Computed values

Calculations on the bcc W Σ3 (112)[1-10] coherent twin boundary with P at the boundary (taking the place of tungsten atoms, 8.13 solute atoms per square nanometre) with PBEsol with spin–orbit coupling + Landauer transport (remark: the same calculation in r2SCAN missed its lab check on pure metals' clean boundaries; the solute changed the boundary's structure; may not be converged) yield an added area-specific resistance vs. the undoped boundary of 0.81 fΩ m², a resistance-area product of 2.00 fΩ m², a mean electron reflection probability of 61.0 % and a ballistic Landauer conductance per unit area of 0.3048 ×10¹⁵ S/m².

Calculations on O at the Σ3(111)[1-10] symmetric tilt CTB of fcc Ir (taking the place of iridium atoms, 5.21 solute atoms per square nanometre) with PBEsol + Landauer transport (remark: the same calculation in r2SCAN missed its lab check on pure metals' clean boundaries; may not be converged) yield an added area-specific resistance vs. the undoped boundary of 0.611 fΩ m², a resistance-area product of 0.708 fΩ m², a mean electron reflection probability of 57.5 % and a ballistic Landauer conductance per unit area of 0.8133 ×10¹⁵ S/m².